[DFT-r2SCAN] LiAu2Si [Pnma], (201) surface: workfunction = 4.51 eV
[DFT-r2SCAN] cubic N3Sc3Zr [I-43m, #217], (100)-oriented surface: workfunction = 2.97 eV